First-principles data

1. Y4AlCl5 [C2/m], (010) surface, 7.5 Å film: DFT-r2SCAN valence band maximum below the vacuum level 2.9 eV